single Ar atom inserted into amorphous Ta₃₆Si₁₄N₅₀, mean over cells, most stable site half filled in equilibrium with ideal Ar gas by RPBE on rescaled r2SCAN geometries (remark: not checked against measurements; the glass itself settled at a site, which makes this unsure; a most stable site has a host atom moved to another place, and a lower one may have been missed; a learned potential made the glass) → gas pressure at 25 °C as log₁₀(p/bar) 60.5, gas pressure at 100 °C as log₁₀(p/bar) 49.7, gas pressure at 400 °C as log₁₀(p/bar) 30.5